First-principles data

Crystal & System & Method & ΔE$_f$ [eV] \\
\hline
SiP & neutral Si-on-P antisite defect (site 3 of 3) in a sheet, supercell of 36 atoms, under phosphorus-rich conditions & MACE-MPA-0 (machine-learned potential) & 1.41 \\